{"formula": "α-cristobalite SiO2(101) surface with 4.9 single silanol groups/nm²", "case": "reaction O-H* + ZrBr4 → O-ZrBr3* + HBr (first ligand exchange), computational cell spanning 1.63 nm^2", "xc": "rev-vdW-DF2//r2SCAN+rVV10", "remark": "not checked against measurements", "E_ads before reaction (negative = bound) [eV]": -0.92, "reaction energy from separated reactants to separated products [eV]": -0.34, "net energy change from isolated reactants to isolated products at the most favorable site examined [eV]": -0.49, "relative energy of the adsorbed product state before desorption (separated reactants = 0) [eV]": -0.62, "desorption energy of the gaseous byproduct [eV]": 0.28}